Simulation summary

1. bcc Co: LDA magnetization M 1.7 μB/atom [lab value: saturation moment per atom = 1.41 μB (bcc)]
2. O3SbTi (P4mm, no. 99): rev-vdW-DF2 (remark: not the ground state) magnetization M 0.0 μB/atom
3. MnPt3 (P4/mmm, no. 123): vdW-DF2 (remark: not the ground state) magnetization M 0.0 μB/atom [lab value: MnPt3 (Cu3Au type, Pm-3m): saturation moment per atom = 1.03 μB (77 K)]
4. NiO (R-3m, no. 166): RPBE magnetization M 0.0 μB/atom
5. Ba6Cr5O15 (R32, no. 155): PBE+U magnetization M 0.5 μB/atom
6. InAlCuO4 (R3m): PBE magnetization M 0.1 μB/atom
7. CrKLaO4 (Cmmm, no. 65), FM ordering: HSEsol magnetization M 0.3 μB/atom
8. AlGd2Mg2 (Fdd2, no. 43): PBE+U magnetization M 3.2 μB/atom
9. Co2HfPt2 (I4/mmm, no. 139): LDA (VWN) magnetization M 0.6 μB/atom
10. cubic perovskite BiFeO3: PBEsol magnetization M 0.5 μB/atom [lab value: BiFeO3 (perovskite): saturation moment per atom = 0.01 μB (in a saturating field, 5 K, weak ferromagnetism of canted antiferromagnet, epitaxial film, SQUID magnetometry)]
11. Cr4CdSb3O12 (Im-3): r²SCAN magnetization M 0.6 μB/atom
12. Co2NiPt (I4/mmm, no. 139): PBE magnetization M 1.2 μB/atom
13. Cu2CdSnO4 (P-3m1): PBE+D3(BJ) magnetization M 0.1 μB/atom
14. Fe2MnNi3 (C2/m, no. 12), -1.5% isotropic strain within the (100) plane: BLYP magnetization M 1.5 μB/atom
15. La4NiO8Tl (Cmmm, no. 65): PBE+U magnetization M 0.1 μB/atom
16. MnNiP (P-62m): PBE+rVV10L magnetization M 0.8 μB/atom